Simulation summary

## Ba2ZnAl4Ge3 (P-4m2, #115)
r²SCAN results
interband ε2 (3 eV): 19
interband ε2 (5 eV): 6.1

## La2GeSe (Pmmn)
r2SCAN+rVV10 results
interband ε2 (3 eV): 7.9
interband ε2 (5 eV): 8.7

## BaZn2Al6 (P4/mmm, #123)
r²SCAN results
interband ε2 (0.5 eV): 80
interband ε2 (0.75 eV): 64
interband ε2 (1 eV): 51
interband ε2 (1.25 eV): 43
interband ε2 (1.5 eV): 33
interband ε2 (2 eV): 34

## BaLaRh (R-3m, #166)
r2SCAN+rVV10 results
interband ε2 (0.5 eV): 50
interband ε2 (0.75 eV): 31
interband ε2 (1 eV): 23
interband ε2 (1.25 eV): 20
interband ε2 (1.5 eV): 15
interband ε2 (2 eV): 13

## Y4Mg3Ir2 (P2/m, #10)
r²SCAN results
interband ε2 (3 eV): 8.2
interband ε2 (5 eV): 5.4

## In3Te4 (C2/m)
r2SCAN+rVV10 results
interband ε2 (3 eV): 10
interband ε2 (5 eV): 9.5

## Y2Pd6P3 (P-62m, #189)
r²SCAN results
interband ε2 (3 eV): 9.5
interband ε2 (5 eV): 5.5

## Ti4PdIn (P4/mmm, #123)
r²SCAN results
interband ε2 (3 eV): 15
interband ε2 (5 eV): 8.1

## BiPtAlO6 (P-31c, #163)
r²SCAN results
interband ε2 (3 eV): 1.9
interband ε2 (5 eV): 5.8

## Nb5Mn3 (P4/mmm, #123)
r²SCAN results
interband ε2 (0.5 eV): 62
interband ε2 (0.75 eV): 32
interband ε2 (1 eV): 29
interband ε2 (1.25 eV): 37
interband ε2 (1.5 eV): 43
interband ε2 (2 eV): 42

## Nb4NiGa (P4/mcc, #124)
r²SCAN results
interband ε2 (0.5 eV): 80
interband ε2 (0.75 eV): 57
interband ε2 (1 eV): 51
interband ε2 (1.25 eV): 48
interband ε2 (1.5 eV): 35
interband ε2 (2 eV): 28

## CrIr5P (P4/mmm, #123)
r²SCAN results
interband ε2 (0.5 eV): 75
interband ε2 (0.75 eV): 65
interband ε2 (1 eV): 57
interband ε2 (1.25 eV): 46
interband ε2 (1.5 eV): 41
interband ε2 (2 eV): 27

## HfZrNiSi2 (C2/m)
r²SCAN results
interband ε2 (0.5 eV): 49
interband ε2 (0.75 eV): 30
interband ε2 (1 eV): 26
interband ε2 (1.25 eV): 23
interband ε2 (1.5 eV): 20
interband ε2 (2 eV): 21

## Ba2Al3Si2 (C2/m, #12)
r²SCAN results
interband ε2 (0.5 eV): 16
interband ε2 (0.75 eV): 16
interband ε2 (1 eV): 12
interband ε2 (1.25 eV): 14
interband ε2 (1.5 eV): 15
interband ε2 (2 eV): 17

## Sc4NiIr2Zn (R-3m)
r²SCAN results
interband ε2 (3 eV): 8.7
interband ε2 (5 eV): 11

## ordered Sn3PSe1.5S0.5 (C2/m, #12)
r2SCAN+rVV10 results
interband ε2 (3 eV): 17
interband ε2 (5 eV): 4.8